GFN1-xTB (tight binding) run on zinc-blende Sn0.5Ge0.5 finished: shear sound speed (polycrystalline) = 2.021 km s⁻¹, elastic-constant Debye temperature T_D = 221.8 K
DFT-PBE run on PdNi3Ge4 (Pm), -2.4% biaxial strain in the (010) plane finished: D(E) averaged from about 0.2 eV below to about 0.2 eV above E_F = 0.287 states/eV per atom
DFT-PBE run on ordered AgCl0.5Br0.5 (Fd-3m, no. 227) finished: calculated band gap E_g = 0.75 eV
WC run on cubic antiperovskite Ca3SnO, strained +2.4% in shear between [001] and [110] finished: calculated band gap E_g = 0.00 eV